Within r2SCAN+U, FeScTiO$_5$ in P2$_1$/c is found to have a largest atomic moment of 3.84 μB, a magnetisation of 0.00 T and a lead of parallel spins over the best other order of -135.5 meV per magnetic atom. SrScO in P2/c was studied in r²SCAN, where its largest atomic moment equals 0.21 μB, its magnetisation equals 0.00 T, its size of the spin polarisation at Fermi level equals 0.00 % and its lead of parallel spins over the best other order equals -45 meV per magnetic atom. Sr$_4$CoFeN$_4$ in P2$_1$/m was studied in r²SCAN (remark: the magnetic order is undecided), where its largest atomic moment equals 2.45 μB, its magnetisation equals 0.00 T and its lead of parallel spins over the best other order equals -177 meV per magnetic atom. Within r2SCAN+U, YFeSc$_2$O$_6$ in Pnma (remark: the magnetic order is undecided) is found to have a largest atomic moment of 3.72 μB, a magnetisation of 0.00 T and a lead of parallel spins over the best other order of -0.3 meV per magnetic atom.